DFT results

Si dangling bond backed by two O and one Si near the SiO2/Si(111) interface, 1.4 Å into the amorphous SiO2 from interface 1, total charge 0, reaction: Si-H + HF → Si-F + H2 / HISS (remark: one path at one site in one model; an end point may not be fully relaxed; the products have a lower arrangement; not checked against measurements) / FS energy vs. lone neutral passivated center and HF(g) -0.91 eV